According to DFT-PBEsol, a free-standing 2D crystal of NbWTe3S (in the NbWSe3S lattice) has a DOS within ~0.2 eV of E<sub>F</sub> of 0.964 states/eV per atom.
According to DFT-PBEsol, ScNi<sub>2</sub>Si<sub>2</sub> [I4/mmm] has a V/N of 13.6 Å³/atom.
According to DFT-PBEsol, corundum-type Mg<sub>4</sub>Ta<sub>2</sub>O<sub>9</sub> (+2.4% (11-20) biaxial strain, out-of-plane dimension fixed) has a ΔE vs. the undeformed cell of 12.62 meV/atom and a mean in-plane stress σ<sub>∥</sub> (positive = tensile) of 7.832 GPa.
At the HSE06@PBE level, a 2D sheet of BiSbS<sub>3</sub> shows a computed E<sub>g</sub>^dir of 1.685 eV.
According to DFT-PBEsol, ilmenite-type lithium metaarsenate (+1.6% (0001) biaxial strain, out-of-plane dimension fixed) has a static ε<sub>r</sub> of 11.3.
According to GFN1-xTB (tight binding), Al<sub>5</sub>GaP<sub>6</sub> [P31m] ((0001) biaxial strain, ε = +0.8%) has a ΔE vs. the undeformed cell of 1.282 meV/atom and a mean in-plane stress σ<sub>∥</sub> (positive = tensile) of 1.138 GPa.
At the DFT-PBE level, γ′-Fe<sub>2</sub>Ni<sub>2</sub>N ((001) biaxial strain, ε = -2.4%) shows a lattice parameter a of 3.663 Å, a length of lattice vector c of 3.865 Å, a crystallographic density D<sub>x</sub> of 7.782 g/cc, a mean distance to the closest neighbouring atom of 2.004 Å, a minimum distance from Fe to its nearest neighbors of 1.932 Å and a largest Fe–ligand distance in the first coordination shell of 2.663 Å.
According to DFT-r2SCAN, Li4Mn3AlO8 [C2] has a magnetic moment of 0.25 μ_B/atom.
At the HSE03 level, CuAlSn2O6 [Pmm2] shows a computed VBM–CBM gap of 0.00 eV.
According to rev-vdW-DF2, ZrMoSi4 [F222] (remark: doubtful: it includes the strain energy of another functional's geometry) has a formation energy of -0.42 eV/atom.
According to DFT-PBEsol, Sn<sub>2</sub>GeN<sub>4</sub> [P2<sub>1</sub>/m] has a VRH shear modulus G of 41.05 GPa, a Hill-averaged Young's modulus of 111.9 GPa, a Voigt-Reuss-Hill Poisson ratio ν<sub>VRH</sub> of 0.363, a hardness (Vickers, empirical estimate) of 6.198 GPa and a longitudinal wave velocity of the polycrystalline aggregate of 5.771 km s⁻¹.
According to WC, AgCuCoSn [F-43m] (P = 7.5 GPa) has a DOS within ~0.2 eV of E<sub>F</sub> of 0.690 states/eV per atom, an average v<sub>F</sub> of 4.805 10⁵ m/s and a spin polarization near E<sub>F</sub> of -9.16 %.